First-principles data

## matlockite-type BaIF (space group P4/nmm, no. 129)
hybrid DFT (HSE06) results
calculated direct band gap: 4.98 eV
bandgap calculated with spin–orbit coupling (SOC): 4.61 eV
calculated smallest same-k valence-to-conduction gap with SOC: 4.61 eV

## Rb5Pu2F12 (space group C2/m, no. 12)
DFT (r2SCAN) results
magnetic moment at the Pu site: 3.99 μ_B

## C22H13IO2 (space group P-1, no. 2)
r2SCAN+rVV10 results
number of electrons in occupied 5p states per I atom: 4.9
DOS-weighted average of E − E_VBM over occupied I 5p states: -1.98 eV

## Ag3NbSe4 (space group P-43m, no. 215)
r2SCAN+rVV10 shifted to the HSE06 gap results
n∞: 2.50
electronic dielectric constant: 6.26
refractive index at 589 nm: 2.77
absorption threshold for vertical transitions at α = 1 μm⁻¹: 2.65 eV
calculated absorption threshold measured from the band-gap energy: 0.47 eV
absorption threshold for vertical transitions at α = 10 μm⁻¹: 2.82 eV

## C14H14O3 (space group P21, no. 4)
r2SCAN+rVV10 results
minimum hydrogen–oxygen bond distance d_min: 1.00 Å
minimum carbon–hydrogen bond distance d_min: 1.08 Å
minimum carbon–oxygen bond distance d_min: 1.22 Å
dNN(C–C): 1.37 Å

## Zr3O (space group R32, no. 155)
DFT (r2SCAN) results
shear modulus: 66.5 GPa
Young's modulus E: 172 GPa
Poisson's ratio ν: 0.30
theoretical density: 6.69 g/cm3
bulk modulus (K): 141 GPa
elastic anisotropy (universal index): 0.31

## KTl2SbI6 (space group R3, no. 146)
r2SCAN+rVV10 results
number of electrons in occupied 3p states per K atom: 6.0
DOS-weighted average of E − E_VBM over occupied K 3p states: -13.14 eV
number of electrons in occupied 6s states per Tl atom: 2.0
DOS-weighted average of E − E_VBM over occupied Tl 6s states: -3.90 eV
number of electrons in occupied 6p states per Tl atom: 0.9
number of electrons in occupied 5s states per Sb atom: 2.0

## K2NaMnF6 (space group I4/mmm, no. 139)
r2SCAN+U results
Curie temperature (Tc): 0.58 K
mean-field transition temperature TMF: 1.2 K
Curie–Weiss temperature: 1.2 K
magnon bandwidth: 0.60 meV
spin-wave stiffness: 0.41 meV Å²
A_exch: 0.00 pJ/m

## Ba2Ni2In3 (space group C2/m, no. 12)
DFT (r2SCAN) results
number of electrons in occupied 5p states per Ba atom: 5.9
barium 5p band centre (filled states only, Fermi level at zero): -14.03 eV
number of electrons in occupied 3d states per Ni atom: 9.0
nickel 3d band centre (filled states only, Fermi level at zero): -1.39 eV
number of electrons in occupied 5s states per In atom: 1.3
indium 5s band centre (filled states only, Fermi level at zero): -5.61 eV

## Ca2GaGe (space group P21/m, no. 11)
DFT (r2SCAN) results
remark: metallic, and in good metals electrons carry most of the heat
bulk-to-shear modulus ratio: 1.30
P-wave velocity VP: 5.12 km s⁻¹
vt: 3.15 km s⁻¹
average sound speed v_avg: 3.48 km s⁻¹
θD: 352 K
glass limit of κ_lat: 0.74 W/m·K

## Ca3MgNi8 (space group R3m, no. 160)
DFT (r2SCAN) results
dNN(Ni–Ni): 2.44 Å
minimum calcium–nickel bond distance d_min: 2.83 Å
minimum magnesium–nickel bond distance d_min: 2.86 Å

## Li2C2N8·2H2O (space group P-1, no. 2)
r2SCAN+rVV10 shifted to the HSE06 gap results
absorption threshold for vertical transitions at α = 1 μm⁻¹: 5.77 eV
calculated absorption threshold measured from the band-gap energy: 0.22 eV
absorption threshold for vertical transitions at α = 10 μm⁻¹: 5.77 eV
direct optical absorption coefficient α at λ = 589 nm: 0.00 per μm
limiting efficiency of a 0.5-micrometre-thick solar cell based on the direct absorption spectrum: 0.0 %